Calculated properties

* YAl5B2N8 (P3m1): PET-OMat-S (machine-learned potential) volume 10.3 A^3/atom
* MgSc2Rh (P4/mmm): LDA volume 18.9 A^3/atom